First-principles data

r2SCAN+SOC predicts that bromine substituting for sulfur ($\mathrm{Br_{S}}$) (site 1 of 2) in monoclinic La$_{4}$PtS$_{2}$Se (space group P2/m) (substituted fraction x = 1/8) (remark: doubtful: it includes the strain energy of another functional's geometry) has a substitution energy of 1.5 eV.
r2SCAN+D3(BJ)-ATM gives scandium substituting for copper ($\mathrm{Sc_{Cu}}$) in tetragonal copper zinc tin selenide (space group I$\bar{4}$2m) (substituted fraction x = 1/10) a substitution energy of -1.7 eV.
MACE-MPA-0 (machine-learned potential) gives arsenic substituting for phosphorus ($\mathrm{As_{P}}$) (site 6 of 6) in monoclinic Ga$_{2}$InP$_{3}$ (space group Pm) (substituted fraction x = 1/12) a substitution energy of 0.1 eV.
optB86b-vdW predicts that Al substituting for Ge in Rh3Ge2 (space group P-3m1) (1 in 12) (remark: doubtful: it includes the strain energy of another functional's geometry) has a substitution energy of -0.5 eV.
PET-MAD-S 1.6 (machine-learned potential) predicts that silver substituting for rhodium ($\mathrm{Ag_{Rh}}$) (next to 8 Pt and 4 Rh) in monoclinic PdPt$_{4}$Rh$_{3}$ (space group C2/m) (substituted fraction x = 1/12) has a substitution energy of 0.4 eV.
r2SCAN+rVV10 gives bismuth substituting for selenium ($\mathrm{Bi_{Se}}$) (site 1 of 4) in monoclinic GeSe$_{4}$Sn$_{3}$ (space group Pm) (substituted fraction x = 1/16) a substitution energy of 1.7 eV.
DFT-HSE06 gives W substituting for V in V2MoIr (space group Fm-3m) (1 in 16) a substitution energy of 1.3 eV.
r2SCAN+SOC gives I substituting for Te in Pt2Te (space group P63/mmc) (1 in 8) a substitution energy of 1.3 eV.
DFT (LDA) predicts that gold substituting for platinum ($\mathrm{Au_{Pt}}$) in cubic CaPt$_{2}$Y (space group Fm$\bar{3}$m) (substituted fraction x = 1/16) (remark: doubtful: it includes the strain energy of another functional's geometry) has a substitution energy of 0.5 eV.
DFT-r2SCAN predicts that nitrogen substituting for oxygen ($\mathrm{N_{O}}$) (site 1 of 3) in orthorhombic Fe$_{4}$O$_{11}$Sr$_{4}$ (space group Cmmm) (substituted fraction x = 1/22) (remark: not the ground state) has a substitution energy of 3.8 eV.
DFT-HSE06 predicts that phosphorus substituting for arsenic ($\mathrm{P_{As}}$) in rhombohedral As$_{2}$Cu$_{3}$K$_{2}$Rb (space group R$\bar{3}$m) (substituted fraction x = 1/8) (remark: doubtful: it includes the strain energy of another functional's geometry) has a substitution energy of 0.0 eV.
r2SCAN+SOC predicts that selenium substituting for boron ($\mathrm{Se_{B}}$) in tetragonal B$_{2}$Ta$_{3}$ (space group P4/mbm) (substituted fraction x = 1/12) (remark: doubtful: it includes the strain energy of another functional's geometry) has a substitution energy of 2.3 eV.
r2SCAN+rVV10 predicts that cobalt substituting for palladium ($\mathrm{Co_{Pd}}$) in tetragonal Ba$_{4}$P$_{2}$Pd (space group I$\bar{4}$2d) (substituted fraction x = 1/4) (remark: doubtful) has a substitution energy of 2.8 eV.
SevenNet-l3i5 (machine-learned potential) gives Ga substituting for Al (next to 6 Al, 2 Cu and 6 Ni) in CoNi3Cu2Al6 (space group Amm2) (1 in 12) a substitution energy of 0.5 eV.
DFT-r2SCAN predicts that Mg substituting for Ag in HfPd6Ag (space group P4/mmm) (1 in 4) has a substitution energy of -1.7 eV.
DFT-r2SCAN predicts that silicon substituting for phosphorus ($\mathrm{Si_{P}}$) (site 1 of 2) in rhombohedral Al$_{2}$AsP (space group R3) (substituted fraction x = 1/8) has a substitution energy of 2.2 eV.